With DFT-PBEsol, we obtain for the (100) surface of CeTiGe (space group P4/nmm) (10.0 Å thick film) an average nearest-neighbour interatomic distance of 2.748 angstrom, an extent of the slab's atomic coordinates along the surface normal of 8.106 angstrom and a shortest interatomic distance d_min of 2.597 angstrom.

With HSE06+D3, we obtain for a free-standing 2D crystal of SnGeSe4 (space group P21/m) (N = 2 layers) a valence band maximum below the vacuum level of 6.31 eV.

Calculations on Co2PdNi (space group I-4m2) with PET-OMat-S (machine-learned potential) yield a wavenumber of the lowest-lying optical phonon at the Brillouin zone centre (negative if imaginary) of 147.0 cm-1.

With mBEEF, we obtain for Hg substituting for Ga (site 2 of 6) in a sheet of Ga6Te5Se (1 in 18) (remark: doubtful) a valence band maximum below the vacuum level of 5.40 eV.

With TM, we obtain for a Ba-on-Th substitution in Al2Th2C3 (space group Pnnm, orthorhombic) (site fraction 1/8) a near-Fermi-level density of states (DOS, window half-width ≈ 0.4 eV) of 0.316 states/eV per atom.

With HISS, we obtain for Cu on the Pd site (Cu_Pd) in BaPd2Al3 (space group P6/mmm) (1 out of 12) a near-Fermi-level density of states (DOS, window half-width ≈ 0.4 eV) of 0.495 states/eV per atom.

Calculations on Rb on the Ra site (Rb_Ra) in Ra2ZrSnO6 (space group Fm-3m) (1 out of 8) with DFT (LDA) (remark: doubtful) yield a net spin magnetic moment per cell of 0.994 μB.

Calculations on the (10-10) surface of Mg6RhBi2 (space group P-62m) (21.1 Å film) with DFT-PBEsol yield a calculated energy band gap of 0.00 eV.

With PET-OMAD-S (machine-learned potential), we obtain for MgSiSbAs (space group I212121) a B0 of 51 GPa.

Calculations on Zn on the Al site (Zn_Al) (12-fold site) in Pd5Al6 (space group C2/m) (1 out of 30) with DFT-r2SCAN yield a substitutional energy of 0.51 eV.

Calculations on Pt on the Cu site (Pt_Cu) in chalcopyrite copper aluminum selenide (space group I-42d) (1 out of 8) with DD-r2SCANH yield a calculated widest gap in the density of states around EF of 1.111 eV, a calculated electronic gap between occupied and empty levels of 0.000 eV, a net spin magnetic moment per cell of 1 μB and a maximum local spin moment of 0.501 μB. In the lab, undoped CuAlSe2 (chalcopyrite, I-42d) shows a band gap of 2.7 eV (direct).

Calculations on barium ruthenium trioxide (BaRuO3) (space group P63mc) with LAK yield a calculated energy band gap of 0.00 eV.

Calculations on Sb substituting for Te (site 5 of 6) in MgCd4ZnTe6 (space group P3m1) (4.17% Sb) with MS-PBEl (remark: doubtful: the moment doesn't fit the electron count, so bands are partly filled on this k-mesh) yield a calculated widest gap in the density of states around EF of 0.710 eV and a calculated electronic gap between occupied and empty levels of 0.000 eV.

Calculations on N on the O site (N_O) in Cs4PtO4 (space group I4/m) (1 out of 16) with r2SCAN+D3(BJ) yield a near-Fermi-level density of states (DOS, window half-width ≈ 0.4 eV) of 0.680 states/eV per atom.

Calculations on Na2NiH4 (space group I4/mmm) with rMS-RPBEl yield a near-Fermi-level density of states (DOS, window half-width ≈ 0.4 eV) of 0.155 states/eV per atom.

With DFT (LDA), we obtain for the (100) surface of MgCu2SiS4 (space group I-42m) (13.4 Å thick film) a valence band maximum below the vacuum level of 5.78 eV.

With DFT-PBEsol, we obtain for the (010) surface of BaIrO5 (space group P-1) (11.6 Å thick film) a workfunction of 5.08 eV.

Calculations on Pb on the In site (Pb_In) (site 2 of 2) in In2Al2BAs5 (space group R3m) (1 out of 8) with DFT-PBEsol yield a substitutional energy of 1.26 eV.

With DFT-PBEsol, we obtain for a neutral Pd vacancy (V_Pd) in Sc4CoPd2Zn (space group R-3m) (pure-element reservoirs, 32-atom supercell) an energy of formation of 2.18 eV.

With WC, we obtain for the (110) surface of Co2Ni3 (space group I4/mmm) (5.2 Å film) (remark: doubtful: it includes the strain energy of another functional's geometry) a surface energy σ of 3.19 J m⁻².

Calculations on Ni on the Pd site (Ni_Pd) (4-fold site) in Sc2IrPd3Si4 (space group C222) (1 out of 9) with DFT-HSE06 yield a substitutional energy of 0.14 eV.

Calculations on In4HgTe3 (space group P2/c) with HISS yield a near-Fermi-level density of states (DOS, window half-width ≈ 0.4 eV) of 0.281 states/eV per atom.

With MS-B86bl, we obtain for CaPdNiP2 (space group I-4m2) (remark: doubtful: it includes the strain energy of another functional's geometry) an E_f of -0.77 eV/atom.

Calculations on a free-standing 2D crystal of Hf3SSe2Te3 (space group R3) (N = 2 layers) with r2SCAN+rVV10 yield an EA of 4.76 eV.